Formula & System & Method & WF [eV] \\
\hline
Ni2GeSi & (100) film, about 9 Å thick, with Sn for the outermost Ge & GGA-PBEsol & 4.40 \\